amorphous Ti47N33O20, non-spin-polarized by r2SCAN (remark: a learned potential made the glass) -> mean Bader charge of N -1.72 e, mean Bader charge of O -1.32 e, mean Bader charge of Ti 1.79 e
amorphous NbN, non-spin-polarized by r2SCAN (remark: a learned potential made the glass) -> mean Bader charge of N -1.64 e, mean Bader charge of Nb 1.64 e
amorphous Ta50Si20N30, non-spin-polarized by r2SCAN (remark: a learned potential made the glass) -> mean Bader charge of N -1.72 e, mean Bader charge of Si -0.85 e, mean Bader charge of Ta 1.37 e